Computed values

AlN (aluminum nitride), substitutional zirconium on the aluminum site paired with substitutional carbon on the nitrogen site, charge -1, spin 1/2, about Cs symmetry, nucleus: Zr with 4 N at 2.09 to 2.78 Å and 1 C at 2.14 Å, part of the defect and with the most spin by hybrid DFT (HSE06) (remark: hardly checked against measurements for such a metal; much of the isotropic part may be the PAW potential's error; the isotropic part is numerically unsure by about 3 MHz; the orbital term is left out, and may be large; the isotropic part lacks core polarization) -> A(⁹¹Zr) principal value (smallest in magnitude) 28.8 MHz, ⁹¹Zr principal hyperfine coupling constant of intermediate magnitude 59.6 MHz, ⁹¹Zr principal hyperfine coupling constant of largest magnitude 76.3 MHz
monoclinic hafnium oxide, substitutional zirconium on the hafnium site paired with substitutional titanium on the hafnium site, charge +1, spin 1/2, about C1 symmetry, nucleus: Zr with 7 O at 2.03 to 2.24 Å, part of the defect, 2.24 Å from the atom with the most spin by hybrid DFT (HSE06) (remark: hardly checked against measurements for such a metal; the isotropic part is numerically unsure by about 3 MHz; the isotropic part lacks core polarization) -> A(⁹¹Zr) principal value (smallest in magnitude) 7.29 MHz, ⁹¹Zr principal hyperfine coupling constant of intermediate magnitude 7.85 MHz, ⁹¹Zr principal hyperfine coupling constant of largest magnitude 9.03 MHz
zircon (ZrSiO4), vacancy on the silicon sublattice, charge 0, spin 1, about C1 symmetry, nucleus: Zr with 8 O at 1.97 to 2.37 Å, 4.27 Å from the atom with the most spin by hybrid DFT (HSE06) (remark: a lower, rearranged state exists; the state is in doubt; the isotropic part is numerically unsure by about 3 MHz; the isotropic part lacks core polarization) -> A(⁹¹Zr) principal value (smallest in magnitude) -2.93 MHz, ⁹¹Zr principal hyperfine coupling constant of intermediate magnitude -3.00 MHz, ⁹¹Zr principal hyperfine coupling constant of largest magnitude -4.66 MHz
monoclinic ZrO2 (P21/c), Hf on Zr's site next to interstitial O, charge -1, spin 1/2, about C1 symmetry, nucleus: Zr with 8 O at 2.06 to 2.37 Å, 2.35 Å from the atom with the most spin by hybrid DFT (HSE06) (remark: this charge is never the stable one; the isotropic part is numerically unsure by about 3 MHz; the isotropic part lacks core polarization) -> A(⁹¹Zr) principal value (smallest in magnitude) 3.54 MHz, ⁹¹Zr principal hyperfine coupling constant of intermediate magnitude 4.53 MHz, ⁹¹Zr principal hyperfine coupling constant of largest magnitude 4.86 MHz
ordered Hf0.5Zr0.5O2 (#7), substitutional fluorine on the oxygen site paired with substitutional fluorine on the oxygen site, polar orthorhombic phase, Hf and Zr in alternate (001) planes, charge -1, spin 1/2, on the O site with 1 Hf and 2 Zr at a mean 2.11 Å and the O site with 1 Hf and 2 Zr at a mean 2.11 Å, about C1 symmetry, nucleus: Zr with 5 O at 2.17 to 2.80 Å and 2 F at 2.20 to 2.32 Å, with the most spin by hybrid DFT (HSE06) (remark: hardly checked against measurements for such a metal; this charge is never the stable one; much of the isotropic part may be the PAW potential's error; the isotropic part is numerically unsure by about 3 MHz; the orbital term is left out, and may be large; the isotropic part lacks core polarization) -> A(⁹¹Zr) principal value (smallest in magnitude) 13.9 MHz, ⁹¹Zr principal hyperfine coupling constant of intermediate magnitude -21.3 MHz, ⁹¹Zr principal hyperfine coupling constant of largest magnitude 22.9 MHz